DFT results

Calculations on monoclinic Al2Cs4O6 (space group P2/m, #10) with DFT-r2SCAN yield a crystallographic density D_x of 4.43 g/cm³, an energy relative to the most stable decomposition products of 54 meV atom⁻¹ and a cohesive energy of the solid of 4.42 eV per atom.
Calculations on tetragonal Be3HgTe4 (space group I-42m, #121) with DD-r2SCANH with spin-orbit coupling yield a minimum direct energy gap less the fundamental gap with the dielectric-dependent hybrid DD-r²SCANH of 0.41 eV.
With DFT-r2SCAN, we obtain for BaBi3O4SeI (space group Pmn21) a mean atomic volume of 23 Å³/atom.
With a learned potential, on a structure that the potential relaxed and DFT didn't, we obtain for hexagonal Cu2YZn (space group P6_3/mmc, #194) an equilibrium volume V_0 from ML force field relaxation only (no DFT relaxation) of 17.05 Å³/atom, a formation energy from a machine-learning potential on its own relaxed structure without DFT relaxation of -0.272 eV per atom and an energy relative to competing phases from a machine-learning potential, on a geometry optimized with the potential but not with DFT of 15 meV atom⁻¹.